crystal, space group, theory, density of states within about 0.2 eV of the Fermi level [states/eV per atom]
Hg₂Sn₂Se₃Te, "R3m, No. 160", PBEsol, 0.203